## (1 0 0) B₂CLuNi₂ surface [I4/mmm, no. 139], 6.9 Å film
PET-OMat-S (machine-learned potential) results
E_surf: 2.1 J/m^2

## Sn3SiSSe7 [P1]
PET-MAD-S 1.6 (machine-learned potential) results
Voigt–Reuss–Hill shear modulus: 10.67 GPa
Young's modulus (Voigt–Reuss–Hill average): 26.57 GPa
frequency of the highest optical mode at Γ in the computed cell: 426.4 cm⁻¹
alloy formation enthalpy from the C2 parent compounds Sn₄SSe₇ and Si₄SSe₇: 0.496 meV/atom
Poisson's ratio νH in the Hill approximation: 0.245
longitudinal wave velocity of the polycrystalline aggregate: 2.656 km s⁻¹

## (112̄0) AsAu₂La₂Sn surface [P6̄m2, no. 187], 7.0 Å film
DFT-PBE results
WF: 3.8 eV

## CaF₂ [Fm3̄m, no. 225], neutral F self-interstitial, 24-atom cell
WC results
calculated widest gap in the density of states around EF: 7.329 eV
calculated E_LUMO − E_HOMO: 0.000 eV
experiment: undoped CaF2 (Fm-3m): band gap = 12.1 eV

## CSi₇ [R3, no. 146]
DFT-r2SCAN results
remark: doubtful
electronic density of states near the Fermi level (within about 0.4 eV): 0.111 states/eV per atom
mixing enthalpy (reference states: Si and C, both in space group Ia3̄): 52.98 meV/atom

## Ti2IrPtSi4 [Pm], Hf substituting for Ti (site 2 of 2), 1 in 8
DFT-PBEsol results
electronic density of states near the Fermi level (within about 0.4 eV): 0.458 states/eV per atom

## FeLiP [P4/nmm, no. 129], Cr replacing Fe, 12.5% Cr
DFT-PBEsol results
electronic density of states near the Fermi level (within about 0.4 eV): 0.567 states/eV per atom
spin polarization P close to the Fermi level: -16.33 %
total spin magnetic moment of the cell: 2.458 μB
largest local spin magnetic moment μ_spin: 0.902 μB

## β-OPb, Ga replacing Pb, 1 in 16
DFT (LDA) results
total spin magnetic moment of the cell: 1 μB
largest local spin magnetic moment μ_spin: 0.570 μB

## WMo6C7 [P-6m2]
PET-MAD-S 1.6 (machine-learned potential) results
elastic constant C44: 138.0 GPa
Poisson's ratio νH in the Hill approximation: 0.255

## (0 1 0) CNTi₃W surface [Imm2, no. 44], 4.3 Å film
r²SCAN+SOC results
electronic density of states near the Fermi level (within about 0.2 eV): 0.709 states/eV per atom

## (1 0 0) Mo₆W surface [C2/m, no. 12], 9.0 Å film
DFT-r2SCAN results
remark: doubtful: it includes the strain energy of another functional's geometry
E_surf: 3.2 J/m^2

## CoFe₂Mn₂NiPt₂ [C2/m, no. 12]
MACE-MPA-0 (machine-learned potential) results
Voigt–Reuss–Hill shear modulus: 82.72 GPa
Young's modulus (Voigt–Reuss–Hill average): 214.0 GPa
frequency of the highest optical mode at Γ in the computed cell: 263.5 cm⁻¹
alloy formation enthalpy from the C2/m parent compounds Fe₂CoPt₂Ni₃ and Fe₂CoPt₂Mn₃: -2.985 meV/atom

## NbP₄Ta [Cm, no. 8], Sn replacing Nb, 1 in 6
DFT-PBE results
remark: doubtful: it includes the strain energy of another functional's geometry
substitutional energy: 4.4 eV

## C11b Cr2Al [I4/mmm]
PET-OMat-S (machine-learned potential) results
ΔHf: -0.1 eV atom⁻¹
experiment: formation enthalpy = -32.7 kJ/mol (C11)

## (112̄0) AlGaInP₃ surface [P3m1, no. 156], 7.9 Å film
DFT-PBE results
E_vac − E_CBM: 4.1 eV

## GeHf₂ [I4/mcm, no. 140], neutral Hf vacancy defect, 24-atom cell, Hf-rich
DFT-PBEsol results
defect formation energy: 4.2 eV